Crystal & Symmetry & Functional & Resistivity at 300 K of a square wire 8 nm wide in r2SCAN, with any correction for spin-orbit coupling [μΩ cm] & Drude lifetime of the electrons at 300 K in r2SCAN, with any correction for spin-orbit coupling [fs] & Phonon-limited resistivity at 77 K by Ziman's formula in r2SCAN, with any correction for spin-orbit coupling [μΩ cm] & Plasma energy in r2SCAN, with any correction for spin-orbit coupling [eV] & Rise of the phonon-limited resistivity with temperature at 300 K in r2SCAN, with any correction for spin-orbit coupling [% per K] & Ratio of the highest to the lowest resistivity by direction in r2SCAN, with any correction for spin-orbit coupling \\
\hline
Zr2O & No. 164 & r2SCAN & 23.5 & 11.3 & 2.58 & 4.25 & 0.392 & 2.57 \\